First-principles data

## gaseous Si(nPr)Cl3, name: trichloro(propyl)silane
binary-encounter-Bethe (BEB) theory on Hartree-Fock orbitals with an ωB97M-V threshold results
remark: not checked against measurements
electron-impact TICS at 100 eV: 18.5 Å²
electron-impact TICS at 200 eV: 14.5 Å²
electron-impact TICS at 500 eV: 8.38 Å²
electron-impact TICS at 1000 eV: 5.04 Å²

## gaseous TaO2I, name: iododioxotantalum
binary-encounter-Bethe (BEB) theory on Hartree-Fock orbitals with an ωB97M-V threshold results
remark: not checked against measurements; Hartree-Fock's electronic state may differ from DFT's
electron-impact TICS at 100 eV: 11.0 Å²
electron-impact TICS at 200 eV: 8.80 Å²
electron-impact TICS at 500 eV: 5.23 Å²
electron-impact TICS at 1000 eV: 3.19 Å²

## gaseous TaCl4(OAc), name: (acetato)tetrachlorotantalum
binary-encounter-Bethe (BEB) theory on Hartree-Fock orbitals with an ωB97M-V threshold results
remark: not checked against measurements; Hartree-Fock's electronic state may differ from DFT's
electron-impact TICS at 100 eV: 21.0 Å²
electron-impact TICS at 200 eV: 17.0 Å²
electron-impact TICS at 500 eV: 10.1 Å²
electron-impact TICS at 1000 eV: 6.16 Å²

## gaseous AcOH, name: acetic acid
binary-encounter-Bethe (BEB) theory on Hartree-Fock orbitals with an ωB97M-V threshold results
remark: not checked against measurements
electron-impact TICS at 100 eV: 7.21 Å²
electron-impact TICS at 200 eV: 6.13 Å²
electron-impact TICS at 500 eV: 3.80 Å²
electron-impact TICS at 1000 eV: 2.35 Å²

## gaseous ScCl3(NHMe2), name: trichloro(dimethylamine)scandium
binary-encounter-Bethe (BEB) theory on Hartree-Fock orbitals with an ωB97M-V threshold results
remark: not checked against measurements; Hartree-Fock's electronic state may differ from DFT's
electron-impact TICS at 100 eV: 19.1 Å²
electron-impact TICS at 200 eV: 15.1 Å²
electron-impact TICS at 500 eV: 8.80 Å²
electron-impact TICS at 1000 eV: 5.32 Å²

## gaseous i-C4H10, name: isobutane
binary-encounter-Bethe (BEB) theory on Hartree-Fock orbitals with an ωB97M-V threshold results
remark: not checked against measurements
electron-impact TICS at 100 eV: 10.8 Å²
electron-impact TICS at 200 eV: 8.54 Å²
electron-impact TICS at 500 eV: 4.98 Å²
electron-impact TICS at 1000 eV: 3.01 Å²

## gaseous CH2, name: methylene
binary-encounter-Bethe (BEB) theory on Hartree-Fock orbitals with an ωB97M-V threshold results
remark: not checked against measurements
electron-impact TICS at 100 eV: 2.66 Å²
electron-impact TICS at 200 eV: 2.09 Å²
electron-impact TICS at 500 eV: 1.21 Å²
electron-impact TICS at 1000 eV: 0.731 Å²

## gaseous CuO2, name: copper dioxide
binary-encounter-Bethe (BEB) theory on Hartree-Fock orbitals with an ωB97M-V threshold results
remark: not checked against measurements; its ionization threshold is unsure; Hartree-Fock's electronic state may differ from DFT's; a ground state's spin is unsure
electron-impact TICS at 100 eV: 5.41 Å²
electron-impact TICS at 200 eV: 4.97 Å²
electron-impact TICS at 500 eV: 3.39 Å²
electron-impact TICS at 1000 eV: 2.22 Å²

## gaseous BMe2(OEt), name: ethoxydimethylborane
binary-encounter-Bethe (BEB) theory on Hartree-Fock orbitals with an ωB97M-V threshold results
remark: not checked against measurements
electron-impact TICS at 100 eV: 14.0 Å²
electron-impact TICS at 200 eV: 11.3 Å²
electron-impact TICS at 500 eV: 6.66 Å²
electron-impact TICS at 1000 eV: 4.05 Å²

## gaseous OiPr, name: isopropoxyl radical
binary-encounter-Bethe (BEB) theory on Hartree-Fock orbitals with an ωB97M-V threshold results
remark: not checked against measurements
electron-impact TICS at 100 eV: 8.82 Å²
electron-impact TICS at 200 eV: 7.24 Å²
electron-impact TICS at 500 eV: 4.35 Å²
electron-impact TICS at 1000 eV: 2.66 Å²

## gaseous AuCl(CO), name: carbonylchlorogold
binary-encounter-Bethe (BEB) theory on Hartree-Fock orbitals with an ωB97M-V threshold results
remark: not checked against measurements; Hartree-Fock's electronic state may differ from DFT's
electron-impact TICS at 100 eV: 10.8 Å²
electron-impact TICS at 200 eV: 8.92 Å²
electron-impact TICS at 500 eV: 5.42 Å²
electron-impact TICS at 1000 eV: 3.34 Å²

## gaseous NbO(OMe)3, name: trimethoxooxoniobium
binary-encounter-Bethe (BEB) theory on Hartree-Fock orbitals with an ωB97M-V threshold results
remark: not checked against measurements; Hartree-Fock's electronic state may differ from DFT's
electron-impact TICS at 100 eV: 17.4 Å²
electron-impact TICS at 200 eV: 14.6 Å²
electron-impact TICS at 500 eV: 9.01 Å²
electron-impact TICS at 1000 eV: 5.56 Å²

## gaseous GeCl(OH), name: chloro(hydroxo)germanium
binary-encounter-Bethe (BEB) theory on Hartree-Fock orbitals with an ωB97M-V threshold results
remark: not checked against measurements
electron-impact TICS at 100 eV: 7.68 Å²
electron-impact TICS at 200 eV: 6.04 Å²
electron-impact TICS at 500 eV: 3.51 Å²
electron-impact TICS at 1000 eV: 2.12 Å²

## gaseous RhOCl2, name: dichlorooxorhodium
binary-encounter-Bethe (BEB) theory on Hartree-Fock orbitals with an ωB97M-V threshold results
remark: not checked against measurements; Hartree-Fock's electronic state may differ from DFT's
electron-impact TICS at 100 eV: 10.9 Å²
electron-impact TICS at 200 eV: 9.00 Å²
electron-impact TICS at 500 eV: 5.46 Å²
electron-impact TICS at 1000 eV: 3.36 Å²

## gaseous AlH2F, name: fluorodihydridoaluminium
binary-encounter-Bethe (BEB) theory on Hartree-Fock orbitals with an ωB97M-V threshold results
remark: not checked against measurements
electron-impact TICS at 100 eV: 4.30 Å²
electron-impact TICS at 200 eV: 3.47 Å²
electron-impact TICS at 500 eV: 2.09 Å²
electron-impact TICS at 1000 eV: 1.28 Å²

## gaseous POBr3, name: tribromooxophosphorus
binary-encounter-Bethe (BEB) theory on Hartree-Fock orbitals with an ωB97M-V threshold results
remark: not checked against measurements
electron-impact TICS at 100 eV: 13.8 Å²
electron-impact TICS at 200 eV: 10.7 Å²
electron-impact TICS at 500 eV: 6.20 Å²
electron-impact TICS at 1000 eV: 3.73 Å²

## gaseous InF, name: indium monofluoride
binary-encounter-Bethe (BEB) theory on Hartree-Fock orbitals with an ωB97M-V threshold results
remark: not checked against measurements
electron-impact TICS at 100 eV: 4.88 Å²
electron-impact TICS at 200 eV: 4.32 Å²
electron-impact TICS at 500 eV: 2.84 Å²
electron-impact TICS at 1000 eV: 1.81 Å²

## gaseous Sn(NCO)4, name: tetrakis(isocyanato)tin
binary-encounter-Bethe (BEB) theory on Hartree-Fock orbitals with an ωB97M-V threshold results
remark: not checked against measurements
electron-impact TICS at 100 eV: 17.6 Å²
electron-impact TICS at 200 eV: 15.2 Å²
electron-impact TICS at 500 eV: 9.49 Å²
electron-impact TICS at 1000 eV: 5.90 Å²

## gaseous (CF3)2C=CH2, name: hexafluoroisobutene
binary-encounter-Bethe (BEB) theory on Hartree-Fock orbitals with an ωB97M-V threshold results
remark: not checked against measurements
electron-impact TICS at 100 eV: 11.5 Å²
electron-impact TICS at 200 eV: 10.6 Å²
electron-impact TICS at 500 eV: 7.08 Å²
electron-impact TICS at 1000 eV: 4.52 Å²

## gaseous BMe2(NCO), name: (isocyanato)dimethylborane
binary-encounter-Bethe (BEB) theory on Hartree-Fock orbitals with an ωB97M-V threshold results
remark: not checked against measurements
electron-impact TICS at 100 eV: 11.2 Å²
electron-impact TICS at 200 eV: 9.17 Å²
electron-impact TICS at 500 eV: 5.51 Å²
electron-impact TICS at 1000 eV: 3.37 Å²

## gaseous MoO2Cl2(SMe2), name: dichloro(dimethyl sulfide)dioxomolybdenum
binary-encounter-Bethe (BEB) theory on Hartree-Fock orbitals with an ωB97M-V threshold results
remark: not checked against measurements; Hartree-Fock's electronic state may differ from DFT's
electron-impact TICS at 100 eV: 20.1 Å²
electron-impact TICS at 200 eV: 16.3 Å²
electron-impact TICS at 500 eV: 9.72 Å²
electron-impact TICS at 1000 eV: 5.93 Å²

## gaseous BF3(SMe2), name: (dimethyl sulfide)trifluoroboron
binary-encounter-Bethe (BEB) theory on Hartree-Fock orbitals with an ωB97M-V threshold results
remark: not checked against measurements
electron-impact TICS at 100 eV: 12.3 Å²
electron-impact TICS at 200 eV: 10.5 Å²
electron-impact TICS at 500 eV: 6.57 Å²
electron-impact TICS at 1000 eV: 4.09 Å²

## gaseous HfCl3(OSiMe3), name: trichloro(trimethylsiloxo)hafnium
binary-encounter-Bethe (BEB) theory on Hartree-Fock orbitals with an ωB97M-V threshold results
remark: not checked against measurements; Hartree-Fock's electronic state may differ from DFT's
electron-impact TICS at 100 eV: 24.2 Å²
electron-impact TICS at 200 eV: 19.1 Å²
electron-impact TICS at 500 eV: 11.2 Å²
electron-impact TICS at 1000 eV: 6.77 Å²

## gaseous GeCl2Br2, name: dibromodichlorogermane
binary-encounter-Bethe (BEB) theory on Hartree-Fock orbitals with an ωB97M-V threshold results
remark: not checked against measurements
electron-impact TICS at 100 eV: 15.1 Å²
electron-impact TICS at 200 eV: 11.5 Å²
electron-impact TICS at 500 eV: 6.49 Å²
electron-impact TICS at 1000 eV: 3.87 Å²